Computed values

When the (111) surface of Ca4MgAu (F-43m) (ending in 3 Ca over Mg3Au and, on the other side, ending in 3 Ca over Ca) is calculated with r2SCAN meta-GGA, the surface energy γ̄ (mean of top and bottom surfaces) is 0.63 J/m² and the mean direction-averaged surface stress (tensile positive) is 0.2 N/m.
When Sr6NiIr (C2/m) is calculated with r2SCAN+rVV10, the average volume per atom is 40.8 Å³/atom.